Calculated properties

Compound & Case & Functional & Remark & Base-10 logarithm of the equilibrium fractional coverage of the intact adsorbate at 250 °C, without reactions \\
\hline
amorphous HfO2 film surface with an areal OH density of 6.7/nm² & tetrakis(dimethylamido)hafnium adsorbed on a full inhibitor layer of butyltrihydroxysilane (bound by Si(nBu)(OH)3 + OH* → SiC4H11O3* + H2O; 4.2 per nm²), less one molecule per cell,, cell footprint 1.19 nm², gas pressure set to 10 Pa & transition-state theory on ωB97M-V//r²SCAN+rVV10 & not checked against measurements; one patch of a glass that a learned potential made; the reference layer relaxed to a lower form; with estimated vibrations & -6.0 \\